Calculated properties

crystal  case  method  remark  log10 of the rate constant of crossing the barrier in s⁻¹ (from the start of the path, 100 °C)  log10 of the rate constant of crossing the barrier in s⁻¹ (from the start of the path, 200 °C)  log10 of the rate constant of crossing the barrier in s⁻¹ (from the start of the path, 300 °C)  log10 of the rate constant of crossing the barrier in s⁻¹ (from the start of the path, 400 °C)
amorphous SiO2 with 4.1 OH per nm²  reaction O-H* + O-Pd(hfac)* → (O)2Pd* + Hhfac (later ligand exchange; following O-H* + Pd(hfac)2 → O-Pd(hfac)* + Hhfac; the grafted Pd is bonded to one O and one OH of the surface), 1.45 nm² cell  transition-state theory on RPBE//r2SCAN+rVV10  r2SCAN+rVV10 missed its lab check on barriers; may be largely strain; one patch of a glass that a learned potential made; the products lie above the transition state  -8.9  -4.3  -1.3  0.8